Simulation summary

YFeF6 (space group C2/m) by HSE06 hybrid DFT → calculated least direct gap 5.33 eV
Ta2V3Ga (space group R-3m) by r2SCAN meta-GGA → quadrupole coupling size (V) 3.88 MHz, highest NQR line (V) 0.814 MHz, field gradient Vzz (Ga) -5.30 ×10²¹ V/m², field gradient's asymmetry (Ga) 0.00, quadrupole coupling size (Ga) 21.9 MHz, highest NQR line (Ga) 11.0 MHz
BaPd3In2 (space group P6/mmm) by r2SCAN meta-GGA → quadrupole coupling size (Pd) 86.3 MHz, highest NQR line (Pd) 23.5 MHz, field gradient Vzz (In) -12.2 ×10²¹ V/m², field gradient's asymmetry (In) 0.00, quadrupole coupling size (In) 229 MHz, highest NQR line (In) 38.1 MHz
Y (space group Fmm2) by r2SCAN meta-GGA → nearest neighbours (Y–Y) 3.55 Å
Rb2CaHf3O8 (space group R3m) by HSE06 hybrid DFT → calculated band gap 5.5 eV
CsCdAsS3 (space group P21/c) by r2SCAN+rVV10 → gap slope with pressure -109 meV/GPa, calculated gap slope with log volume 1.90 eV, calculated least direct gap slope with log volume 0.91 eV, hydrostatic bulk modulus 17.4 GPa
ZrMnNiSi2 (space group I-4m2) by r2SCAN meta-GGA → permittivity at 633 nm (ε1) 2.8, permittivity at 633 nm (ε2) 20
Cs2ReCl4F2 (space group C2/m) by r2SCAN+rVV10 → formation energy -2.0 eV/atom